Simulation summary

O-site vacancy in a low-density amorphous InGaZnO4 model (5.24 g/cm³) (168-atom cell, configuration 6) was studied in HISS + transition-state theory with r2SCAN prefactors (remark: a learned potential made the glass; not checked against measurements; corrected for the glass's own relaxation), where its log10 of the diffusion pre-exponential factor D_0 in cm²/s, charge state +2, 100 to 400 °C equals 0.7.